DFT results

Cl1 F3 Ge1 (Cmc2<sub>1</sub>), at 4 GPa by MACE-MPA-0+D3(BJ) (machine-learned potential) (remark: without LO-TO splitting) → top optical phonon 681 cm-1